First-principles data

near-interface interstitial H atom in the Al2O3-on-Al0.25Ga0.75N(0001) stack, amorphous Al2O3 side of interface 1, 1.2 Å in, Al0.25Ga0.75N Ga face (0001), bonds to 1 O when q = +1, to 1 Al when q = -1 by DFT-HSE06 (remark: one site in one model; its depth differs with its charge; this method missed its lab check) → trap energy E_T − E_V for the +1/-1 transition, with respect to the Al0.25Ga0.75N valence band 3.37 eV, depth of the (+1/-1) level below the Al0.25Ga0.75N conduction band minimum 0.34 eV, (+1/-1) charge transition level above the VBM of amorphous Al2O3 3.69 eV, trap depth below the conduction band of amorphous Al2O3, +1/-1 transition 1.75 eV
dangling bond of N3≡Si• type near the Si3N4 interface with both polar faces of Al0.25Ga0.75N, 5.1 Å into amorphous Si3N4 from interface 2 (N face, (000-1), of Al0.25Ga0.75N) by HISS (remark: one site in one model; the same calculation in HSE06 missed its lab check) → trap energy E_T − E_V for the +1/0 transition, with respect to the Al0.25Ga0.75N valence band 2.20 eV
Ga dangling bond (backed by three N) with added H near the interface of SiO2 on the polar faces of Al0.25Ga0.75N, interface 1: metal-face Al0.25Ga0.75N(0001)/SiO2, 0.5 Å into Al0.25Ga0.75N by HISS (remark: one site in one model; a metastable level in HSE06; a lower structure may be missing; the passivant doesn't stay bonded at the defect; the defect moves or rebonds away from this site; a nearby site is lower; a lower state of another sort isn't counted; the same calculation in HSE06 missed its lab check) → trap energy E_T − E_V for the +2/+1 transition, with respect to the Al0.25Ga0.75N valence band 3.47 eV
N vacancy in the interfacial region of pseudomorphic Al0.25Ga0.75N on GaN(0001), GaN (000-1) N-face against Al0.25Ga0.75N, interface 2, 3.6 Å into GaN, site bonded to 4 Ga by DFT-HSE06 (remark: one site in one model; this method missed its lab check) → trap energy E_T − E_V for the +1/0 transition, with respect to the Al0.25Ga0.75N valence band 3.26 eV, depth of the (+1/0) level below the Al0.25Ga0.75N conduction band minimum 0.46 eV, trap energy E_T − E_V for the 0/-1 transition, with respect to the GaN valence band 3.15 eV, depth of the (0/-1) level below the GaN conduction band minimum 0.06 eV, trap energy E_T − E_V for the 0/-1 transition, with respect to the Al0.25Ga0.75N valence band 3.33 eV, depth of the (0/-1) level below the Al0.25Ga0.75N conduction band minimum 0.39 eV